Within r2SCAN+rVV10, Y2Sc2InN5 (space group Immm) is found to have a volume of 13 Å³/atom. RbAu3Te2 (space group P-3m1) was studied in optPBE-vdW (remark: doubtful: it relaxed to a cell whose proportions differ from the given one's by over 8%), where its elastic constant C13 equals 11.35 GPa, its elastic constant C33 equals 14.84 GPa, its elastic constant C44 equals 11.46 GPa, its Poisson's ratio (Hill average) equals 0.338, its longitudinal speed of sound in a polycrystal equals 1.600 km/s and its transverse speed of sound in a polycrystal equals 0.791 km/s.